Calculated properties

a (100)-oriented Cs₂AuMnBr₆ surface (I4/mmm) (film thickness 11.6 Å) was studied in HSE06, where its surface energy per unit area equals 0.08 J m-2.